BiScMg (space group P4/nmm, no. 129) | MACE-MPA-0 (machine-learned potential) | volume: 25.1 Å³/atom